{"compound": "TlPuTeO6", "space_group": "C2/m", "method": "DFT (r2SCAN)", "energy above hull [meV/atom]": 70, "cohesive energy [eV/atom]": 4.52, "density [g/cm³]": 7.28, "formation energy with spin-orbit coupling [eV/atom]": -1.789}